Calculations on K2NaPdF6 (space group I4/mmm) with HSE06 yield a maximum absolute local magnetic moment on Pd (atomic-sphere integration) of 0.61 Bohr magnetons and a maximum absolute local magnetic moment on F (atomic-sphere integration) of 0.12 Bohr magnetons.